Crystal & Symmetry & Functional & Result \\
\hline
potassium silver nitrate & P2₁/c & r²SCAN & average Bader volume of K 19.6 Å³; average Bader volume of Ag 18.9 Å³; average Bader volume of N 5.4 Å³; average Bader volume of O 14.3 Å³ \\
RbC3O3 & C2/m & r²SCAN & average Bader volume of Rb 25.8 Å³; average Bader volume of C 7.1 Å³; average Bader volume of O 16.9 Å³ \\
GdCuGa₃ & I4mm & r²SCAN & average Bader volume of Gd 18.4 Å³; average Bader volume of Cu 16.3 Å³; average Bader volume of Ga 18.1 Å³ \\
KTl₂InBr₆ & R-3 & r²SCAN+rVV10 & average Bader volume of K 21.6 Å³; average Bader volume of Tl 35.9 Å³; average Bader volume of In 14.9 Å³; average Bader volume of Br 39.5 Å³ \\
Cs₂Mo₇O₂₂ & C2/c & r²SCAN & average Bader volume of Cs 38.0 Å³; average Bader volume of Mo 9.4 Å³; average Bader volume of O 15.5 Å³ \\
C₅H₇N₃S & P2₁/c & r²SCAN+rVV10 & average Bader volume of C 7.7 Å³; average Bader volume of H 5.8 Å³; average Bader volume of N 16.9 Å³; average Bader volume of S 24.5 Å³ \\
Ca₂LaZn₂Ge₂ & R-3m & r²SCAN+rVV10 & average Bader volume of Ca 29.0 Å³; average Bader volume of La 23.3 Å³; average Bader volume of Zn 21.0 Å³; average Bader volume of Ge 29.5 Å³ \\
ZrV₂Fe₉ & R-3m & r²SCAN & average Bader volume of Zr 14.1 Å³; average Bader volume of V 12.2 Å³; average Bader volume of Fe 13.4 Å³ \\
Cu₄Sb & I4/m & r²SCAN & average Bader volume of Cu 12.3 Å³; average Bader volume of Sb 19.6 Å³ \\
Ti2Br3Cl3 & Pm & r²SCAN+U+rVV10 & average Bader volume of Ti 9.5 Å³; average Bader volume of Br 34.9 Å³; average Bader volume of Cl 30.2 Å³ \\
Y₃PdSn₃ & C2/m & r²SCAN & average Bader volume of Y 17.7 Å³; average Bader volume of Pd 24.8 Å³; average Bader volume of Sn 33.1 Å³ \\
NaV₅Se₈ & Cm & r²SCAN & average Bader volume of Na 11.5 Å³; average Bader volume of V 10.6 Å³; average Bader volume of Se 28.7 Å³ \\